Calculated properties

Crystal; Space group; Functional; cv at 298 K [J/g·K]
ordered Sn0.5Ge0.5S; Pmc2_1; r²SCAN+rVV10; 0.366